DFT results

LaAg2Zn2 in #139, (100)-oriented surface, 8.5 Å thick film | DFT (LDA) (remark: doubtful) | density of states within about 0.2 eV of the Fermi level 0.653 states/eV per atom
Sr2PtZn in #11 | BEEF-vdW | density of states within about 0.2 eV of the Fermi level 0.547 states/eV per atom
YPt3P in #107 | DFT (r2SCAN) | density of states within about 0.2 eV of the Fermi level 0.359 states/eV per atom
Y3Ge2 in #127, (100)-oriented surface, 11.3 Å thick film | hybrid DFT (HSE06) | density of states within about 0.2 eV of the Fermi level 0.709 states/eV per atom
W2Mo in #63, (001)-oriented surface, 6.7 Å thick film | DFT (LDA) (remark: doubtful) | density of states within about 0.2 eV of the Fermi level 0.895 states/eV per atom
Pd3Bi in Pmma, (100) surface, 21.1 Å film | DFT-PBEsol | density of states within about 0.2 eV of the Fermi level 0.494 states/eV per atom
Sc4Pt2AgZn in #166, (11-20)-oriented surface, 11.6 Å thick film | AM05 | density of states within about 0.2 eV of the Fermi level 0.743 states/eV per atom
Co4InS8 in F-43m, (001) surface, 9.6 Å film | hybrid DFT (HSE06) | density of states within about 0.2 eV of the Fermi level 0.259 states/eV per atom
NbS2 in #160, nanosheet, 4-layer | DFT (r2SCAN) | density of states within about 0.2 eV of the Fermi level 0.654 states/eV per atom
Cu8Sb, film, in (110) orientation,, ~11 Å thick | DFT-PBEsol | density of states within about 0.2 eV of the Fermi level 0.311 states/eV per atom
ordered WSe0.5Te1.5 in #6, nanosheet, 2-layer | r²SCAN-L | density of states within about 0.2 eV of the Fermi level 0.175 states/eV per atom
Sc2IrCoGa4 in #38, (010)-oriented surface, 10.2 Å thick film | vdW-DF3-opt2 | density of states within about 0.2 eV of the Fermi level 0.784 states/eV per atom
NbSn2 in #140, (101)-oriented surface, 6.5 Å thick film | optPBE-vdW (remark: doubtful: the cells may differ in a second way, such as a distortion that only some of them made, so their differences needn't come from the stated change) | density of states within about 0.2 eV of the Fermi level 0.785 states/eV per atom
HfTiPd4Al2 in #187, (11-20)-oriented surface, 4.2 Å thick film | hybrid DFT (HSE06) | density of states within about 0.2 eV of the Fermi level 0.627 states/eV per atom
CeGa2 in P6/mmm, (11-20) surface, 6.3 Å film | BLYP+SOC | density of states within about 0.2 eV of the Fermi level 2.753 states/eV per atom | largest spin moment on one atom 0.850 μB | largest orbital moment on one atom, in size 0.513 μB
RbMnSe2 in I-4m2, (100) surface, 3.9 Å film | N12 | density of states within about 0.2 eV of the Fermi level 0.280 states/eV per atom | spin polarisation near the Fermi level 99.63 % | largest spin moment on one atom 3.480 μB